Simulation summary

At the DFT-r2SCAN level, PdAu₂In₃Sn in P1̄ (remark: doubtful: it includes the strain energy of another functional's geometry) shows an excess enthalpy over a mechanical mixture of C2/m PdAu₂Sn₄ and C2/m PdAu₂In₄ of -5.995 meV per atom.